First-principles data

When trigonal Y2H2ClI3 in #156 is calculated with LDA, the calculated widest gap near the Fermi level is 2.869 eV and the calculated gap between filled and empty levels is 2.869 eV.